We ran r²SCAN on hexagonal cobalt boride (Co6B) (P6_3/mmc) and found that its cell volume per atom is 10 Å³/atom.
When trigonal niobium nitride (Nb5N2) (P312) is calculated with r²SCAN, the cell volume per atom is 14 Å³/atom.
When triclinic silver zinc aluminum oxide (AgZnAlO3) (P1) is calculated with r²SCAN, the cell volume per atom is 11 Å³/atom.
We ran r2SCAN+rVV10 on IrPtSnSiSb (Cmc21) and found that its cell volume per atom is 19 Å³/atom.
We ran r2SCAN+rVV10 on monoclinic ruthenium vanadium oxide (RuVO5) (P2_1/c) and found that its cell volume per atom is 10 Å³/atom.
We ran r2SCAN+rVV10 on monoclinic nickel scandium selenide (NiSc2Se5) (Cm) and found that its cell volume per atom is 21 Å³/atom.
We ran r²SCAN on orthorhombic silver bismuth cadmium sulfide (AgBiCd2S4) (Cmmm) and found that its cell volume per atom is 21 Å³/atom.
We ran r2SCAN+rVV10 on rhombohedral AlSbO3 (R-3) and found that its cell volume per atom is 14 Å³/atom.